## amorphous indium gallium oxide with an atomic In:Ga ratio of 1:2, In atom (with a share of the trapped electrons; neighbours O at 2.09, 2.12, 2.14 and 2.60 Å; nearest metal Ga at 2.54 Å; 3.17 Å from the defect) at interstitial H (charge -1; as a hydroxyl; nearest metals Ga at 2.5 Å, In at 2.7 Å, Ga at 3.1 Å, In at 3.2 Å and Ga at 3.2 Å)
HSE06 on r2SCAN geometries results
remark: such values missed their lab check, which had only other elements; a learned potential made the glass; the structure isn't a minimum in HSE06; metals trap two of the electrons, and in HSE06 such forms are almost never as stable as charge +1; includes a lasting rearrangement of the glass
quadrupole coupling constant C_Q of ¹¹⁵In: 309 MHz
asymmetry parameter of the nuclear quadrupole interaction: 0.54

## pristine Rh(111), ordered monolayer of the phosphonic acid C11H26NO3P (R-PO(OH)2 → RPO3H* + ½ H2, R = 11-aminoundecyl), 4.02 molecules/nm², 1 per cell
optB88-vdW on rev-vdW-DF2 geometries results
remark: not checked against measurements
ΔE_rxn per molecule (vs uncoated surface + gas, negative if favourable): -2.97 eV

## amorphous Al2O3 with 7.2 OH per nm², C atom (bonded to 3 H and C; one of 3 alike) of intact adsorbed (3-aminopropyl)triethoxysilane, coverage 0.45 per nm²
PBEsol ΔSCF on r2SCAN+rVV10 geometries results
remark: its lab check passed, but had no case like this; one small patch, and a learned potential made the glass; the surface is metastable, as it has a lower form
C 1s core-level binding energy (CLBE, from the surface's pre-adsorption vacuum level, aligned to one measured peak): 290.31 eV

## zinc-blende GaAs (F-43m), Pt on Ga's site, in its lowest form at each charge
r2SCAN results
remark: the spin is unsure
(0/1+) level relative to the valence band maximum: 0.11 eV
dε(+1/0)/dP, referenced to the VBM: 3 meV/GPa
d(EC − ET)/dp, +1/0 level: 108 meV/GPa

## ordered Hf0.5Zr0.5O2 (Pc, monoclinic), nearest-neighbor La_{Zr}–Sc_{Hf} pair, ordered alloy, lowest-energy configuration for each charge state
DD-r2SCAN results
remark: the pair may not be bound; not checked against measurements
algebraically smallest eigenvalue of Pij, the elastic dipole tensor, in the -2 charge state with EF at the valence-band edge (positive if the crystal expands): 14.2 eV
middle of the three eigenvalues of the elastic dipole P, charge state q = -2, Fermi level pinned at the VBM, P > 0 for expansion: 21.2 eV
largest principal value of the elastic dipole tensor in charge state -2 with the Fermi level at the VBM (positive for lattice expansion): 28.1 eV

## ordered Mg0.5Zn0.5Se (P-4m2, tetragonal), point defect F_{Se}, ordered alloy
DD-RSH-CAM results
remark: this method missed its lab check
upper limit of the stable charge-state range: 1 e
lowest value of q among the stable charge states: -1 e

## Au substituting for Ta in amorphous Ta39Al14N47, site average
RPBE on r2SCAN geometries results
remark: not checked against measurements; a learned potential made the glass; some hops differ from the host atom's; some hops don't start from their lowest state; sites were chosen for an easy hop of the host's atom
binding energy with an adjacent tantalum vacancy, positive when binding is favorable: -0.27 eV
ΔQ relative to Ta self-diffusion (ΔEm − Eb, vacancy mechanism, Eb > 0 for attraction): -0.66 eV

## h-BN (P63/mmc), Be on B's site next to Si on B's site, at the measured lattice, charge -1, spin 1/2, about C1 symmetry, nucleus: Si with 3 N at 1.66 to 1.70 Å, part of the defect and with the most spin
HSE06 results
remark: this charge is never the stable one; the isotropic part lacks core polarization
²⁹Si A-tensor principal component of least magnitude: -628 MHz
intermediate-magnitude principal value of the ²⁹Si hyperfine tensor: -629 MHz
largest-magnitude principal value of the ²⁹Si hyperfine tensor: -802 MHz

## decomposition of adsorbed SiHN(CH2CH(CH3)(O))(CH3)2 to adsorbed 1-dimethylamino-2-propoxide and adsorbed SiH on Ni(111), dmap: 1-dimethylamino-2-propoxide
harmonic transition-state theory on optB88-vdW//rev-vdW-DF2 results
remark: the same calculation in rev-vdW-DF2 missed its lab check on barriers
log10 kf(200 °C) in s⁻¹: 11.1
log10 kf(300 °C) in s⁻¹: 11.5
log10 kf(400 °C) in s⁻¹: 11.8
300 °C reverse rate constant per site at unit coverages, log10(k/s⁻¹): 7.6

## an O vacancy in amorphous Sn-Zn oxide (Sn:Zn = 1:2)
r2SCAN results
remark: a learned potential made the glass; not checked against measurements
site-to-site standard deviation of the minimum single-hop vacancy migration barrier, q = +2: 0.32 eV

## Si_2Ge≡Ge• dangling bond with added Cl, near the SiO2/relaxed Si0.5Ge0.5(001) interface, in the Si0.5Ge0.5, 0.9 Å away from interface 1
HISS results
remark: one site in one model; the site was built around H, so may be tight; a lower structure may be missing; not checked against measurements
ΔE_rxn for passivation at EF = (EC + EV)/2 of Si0.5Ge0.5 (molecular Cl2 reservoir, negative = exothermic): -2.20 eV
energy of passivation by HCl with release of 1/2 H2 (exothermic if negative), Fermi level at mid-gap of Si0.5Ge0.5: -1.18 eV

## non-crystalline Si3N4 with surface concentrations [NH2] = 4.3 nm⁻² and [NH] = 4.3 nm⁻², etch step (*N)2(*NH)Si(NH2) + HF(g) + NH3(g) → (*N)2SiF(NH2)···*NH2 + NH3(g) (HF adding across the Si-N back bond (to *NH), with NH3 as the proton's relay), the Si initially bonded to N (1.71, 1.71, 1.81, 1.85 Å), simulation cell of 1.16 nm²
transition-state theory on r2SCAN+rVV10 results
remark: this method missed its lab check on barriers; a higher saddle may lie on the way; a lower path may exist; its edge-sharing tetrahedra may be unusually reactive; one patch of a glass that a learned potential made; one site of one small amorphous model; other bonds change too; the saddle covers only a later part of the step; the surface is metastable, as it has a lower form
log10 of the forward rate constant (s⁻¹) at 25 °C, starting from the adsorbed reactant: -3.5
log10 of the forward rate constant (s⁻¹) at 250 °C, starting from the adsorbed reactant: 3.3
log10 of the forward rate constant (s⁻¹) at 600 °C, starting from the adsorbed reactant: 6.9

## isolated slab with 6 metal-atom layers built from bulk P42/nmc ZrO2 in the (101) orientation, hkl with respect to a = 3.6 Å, b = 3.6 Å, c = 5.2 Å, both faces with 2 adsorbed H2O, 2 Al on Zr sites and 1 O vacancy per 45 Å² supercell, dopants at the film centre
one-shot HSE06 on r2SCAN+rVV10 orbitals and geometries results
remark: not checked against measurements; the doped film is only metastable; sensitive to the arrangement of H; the k-mesh can miss a band edge
ionization energy of the surface with the higher vacuum level: 7.73 eV
depth of the valence band maximum below the lower of the two surface vacuum levels: 7.13 eV
higher-vacuum-level-side electron affinity: 2.68 eV
electron affinity of the surface with the lower vacuum level: 2.08 eV
theoretical E_gap (counting any surface states): 5.06 eV

## rutile cell of 16 TiO2 formula units with 1 Ti replaced with Sc and 1 Li inserted interstitially, minimum-energy configuration among those examined, no residual stress, sp. gr. P1, rutile parent-cell axes (a ≤ b)
LDA results
remark: not checked against measurements; the rutile cell can't hold a distortion that may lower it; undoped rutile TiO2 comes out much too soft; includes local shifts around the defects
average Ti polar off-centering along a: 0.006 Å
mean Ti polar displacement ⟨ub⟩: 0.010 Å
average polar displacement of Ti along c: 0.010 Å
polarization P from ionic displacements and formal charges: 2.1 μC cm⁻²

## hydroxylated wurtzite ZnO(0001) surface with 5.6 OH per nm² in bridge sites, B atom (in B2H6; bonded to 4 H) of reacted B2H6 (rearranged), at a coverage of 0.92/nm²
r2SCAN ΔSCF on r2SCAN+rVV10 geometries results
remark: its lab check passed, but had no case like this; the slab has an unscreened polarization field; the slab's own field lowers the top's lines by roughly 0.2 eV against the substrate's; other products may be lower
B 1s core-level binding energy (CLBE, from the surface's pre-adsorption vacuum level, aligned to one measured peak): 191.97 eV

## ruthenium (P63/mmc, hexagonal), interstitial C paired with Mo substituting for Ru, supercell size: 96 sites
r2SCAN results
remark: not checked against measurements
maximum binding energy among the configurations examined (attraction positive): 0.206 eV

## amorphous indium zinc oxide with an atomic In:Zn ratio of 1:1, Zn atom (bonded to 4 O at 1.92 to 2.03 Å) (the 2nd highest in coupling of 3 such), pristine, quenched model 7
r2SCAN results
remark: such values missed their lab check; a learned potential made the glass
⁶⁷Zn NMR quadrupolar coupling parameter C_Q: -16.1 MHz
asymmetry parameter of the nuclear quadrupole interaction: 0.52

## amorphous Ga-Zn oxide (Ga:Zn = 1:1), O atom (bonded to 1 Ga and 3 Zn; 3.62 Å from the defect) at an O vacancy (charge 0; the missing O was bonded to 2 Ga and 1 Zn; nearest metals Ga at 1.2 Å, Ga at 1.7 Å, Zn at 2.7 Å, Ga at 3.1 Å and Zn at 3.3 Å)
r2SCAN results
remark: not checked against measurements; a learned potential made the glass; with the core hole its sign may differ
initial-state O 1s core-level shift (CLS) from the mean O binding energy in the defect-free film: 0.28 eV
O 1s BE shift (initial state only, same atom, defective minus pristine): -0.18 eV

## SiO2/Si(110) interface with a nearby oxygen vacancy, within a-SiO2, 3.4 Å beyond interface 2, first shell of 2 Si
HSE06 results
remark: one site in one model; the carrier is trapped on other atoms nearby; its rebonding leaves an atom further out short of a bond; this method missed its lab check
isotropic Si-29 hyperfine coupling constant of the atom with the largest spin density, charge state +1: -246.6 MHz

## ligand exchange Pt(acac)2 + SiCl4 → Pt(acac)Cl + SiCl3OC(CH3)(CHC(CH3)(O)) in the gas phase, acac: acetylacetonate
PBE0-D3(BJ)//ωB97X-D3(BJ) results
remark: not checked against measurements
enthalpy change at 298 K from the separated reactants to the singlet activated complex of step 1 of 2: 121.6 kJ/mol

## nickel disilicide (Fm-3m, cubic), Sb hopping between interstitial positions
r2SCAN results
Bader atomic charge of antimony in the transition-state configuration: 0.04 e
m_Sb at the TS: 0 μB
V_rel (saddle point): 39.0 Å³
minimum Sb-Ni distance at the transition state: 2.31 Å
minimum Sb-Si distance at the transition state: 2.49 Å

## oxidation of the Ge–Si bond in the SiGe cluster model GeH2F-SiH3 by H2O2 in aqueous solution, 3 extra explicit H2O, [etchant] = 1 M, multistep oxidation pathway
DLPNO-CCSD(T)/CBS//B3LYP-D4 plus ωB97M-V/SMD solvation results
remark: this method missed its lab check; the change with temperature is unreliable; ωB97M-V's barriers for Ge and SiGe are far above those from measured etch rates
log10 of the Eyring rate constant per bond (s⁻¹) at 80 °C and 1 M etchant: -5.7

## C (Fd-3m), interstitial C, net spin 1 μB at charge -1 and 0 μB at charge -2, in a metastable form at charge -1
r2SCAN results
remark: one charge would lose its carrier to a band; such values missed their lab check
emission FWHM at 0 K for hole capture in charge state -2: 0.19 eV

## copper dialuminide (I4/mcm, tetragonal), Pt diffusing by the vacancy mechanism, begun from Pt on an Al site and an Al vacancy, lowest pair configuration with Pt relocated to an Cu site
PBEsol on r2SCAN geometries results
remark: not checked against measurements; activation energies built on it missed their lab check
Em along [001]: 0.88 eV
upper bound on the migration barrier for three-dimensional diffusion: 1.08 eV
energy of the highest solute–vacancy exchange transition state above the lowest-energy solute–vacancy pair: 0.88 eV

## gaseous W(CO)5(py), name: pentacarbonyl(pyridine)tungsten
PBE0-D3(BJ)//ωB97X-D3(BJ) results
remark: not checked against measurements
vertical ionization energy: 7.41 eV
AIE: 7.27 eV
vertical electron affinity EA_v: 0.67 eV
EA (adiabatic): 0.96 eV
VDE of the anion: 1.05 eV

## amorphous indium zinc oxide with an atomic In:Zn ratio of 2:1, In atom (bonded to 5 O and 1 H; to 6 O without the defect; 2.40 Å from the defect) at an O vacancy holding two H (charge 0; as two H on metals; the missing O was bonded to 4 In; nearest metals In at 1.7 Å, In at 2.4 Å, In at 2.4 Å, In at 2.8 Å and Zn at 3.7 Å)
r2SCAN results
remark: not checked against measurements; a learned potential made the glass; includes a lasting rearrangement of the glass; with the core hole its sign may differ
initial-state In 1s core-level shift (CLS) from the mean In binding energy in the defect-free film: 0.27 eV
In 1s BE shift (initial state only, same atom, defective minus pristine): 0.43 eV

## reconstruction of clean monoclinic HfO2(001) in which 2 Cl were then put in place of O at 5.7 per nm², recoil ejection of HfCl4 from the surface, whole-group outward normal kick of HfCl4 (shared ligands counted), surface bonds 2 Hf-O + 3 Cl-Hf, Hf depth 2.26 Å below the highest atom, 1.06 nm² cell at 0 K
r2SCAN molecular dynamics results
remark: not checked against measurements; may be off, as the trajectory didn't conserve energy well
outward E_kin of HfCl4 after escape (estimate for 6.713 eV recoil): 0.39 eV

## purple plague (Fm-3m, cubic), freestanding 0.64 nm (110) film, at 300 K, for charge transport in the [001] direction in a slab of 3 atomic planes
RPBE on rescaled r2SCAN geometries results
remark: not checked against measurements
Sharvin conductance per width GSh/W at a Fermi-level offset of -0.2 eV: 6.69 G₀/nm
Sharvin conductance per width GSh/W at a Fermi-level offset of -0.1 eV: 6.66 G₀/nm
Sharvin conductance per width GSh/W at a Fermi-level offset of +0.1 eV: 6.10 G₀/nm
Sharvin conductance per width GSh/W at a Fermi-level offset of +0.2 eV: 5.80 G₀/nm

## bare Al(111), C atom (bonded to 2 H and C, and to Al of the surface; one of 2 alike) of intact adsorbed C2H4, coverage 0.91 per nm²
r2SCAN ΔSCF on r2SCAN+rVV10 geometries results
remark: not checked against measurements
EB(C 1s) + Φ(adsorbate-free surface) − EB(C 1s, C bonded to 2 H and C in C2H4 gas): -3.76 eV
initial-state contribution to the C 1s core-level shift relative to C bonded to 2 H and C in gas-phase C2H4 (work function of the adsorbate-free surface added): -0.37 eV
screening contribution to the C 1s binding energy shift with respect to C bound to 2 H and C in gaseous C2H4 (adsorbate-free surface work function added): -3.39 eV

## bare AlN (10-10) substrate, C atom (bonded to O and Mo; C-O 1.14 Å, C-Mo 2.06 Å; one of 2 alike) of intact adsorbed Mo(CO)6, at a coverage of 1.08/nm²
r2SCAN ΔSCF on r2SCAN+rVV10 geometries results
remark: not checked against measurements; a bond of the surface opens
C 1s CLS relative to the C bonded to O and Mo in gas-phase molybdenum hexacarbonyl: -2.73 eV
initial-state part of the C 1s shift (relative to C bonded to O and Mo in gaseous hexacarbonylmolybdenum): -1.43 eV
final-state (screening) part of the C 1s shift (relative to C bonded to O and Mo in gaseous hexacarbonylmolybdenum): -1.30 eV

## zinc blende indium phosphide, nearest-neighbor Cd_{In}–H_{i} pair, lowest-energy configuration for each charge state
DD-r2SCAN results
Ω_rel at q = 0: 10.9 Å³
slope of the defect formation energy versus biaxial strain in the (001) plane (tensile positive) for charge state 0: -44 meV/%
strain sensitivity of the defect formation energy under [110] uniaxial tensile stress, signed minimum over orientations (q = 0): -25 meV/%
highest slope of formation energy vs. tensile strain among defect orientations, uniaxial stress along [110], charge 0: -18 meV/%

## Si(111) slab with F surface coverage of 1.3 atoms per square nanometre, built from the bare (2×2) surface with adatoms and rest atoms, simulation cell with a 1.53 nm² cross-section parallel to the surface
rev-vdW-DF2//r2SCAN+rVV10 results
remark: r2SCAN+rVV10 missed its lab check on level shifts
shift of the vacuum level from the unmodified surface, relative to the potential deep in the slab: 0.24 eV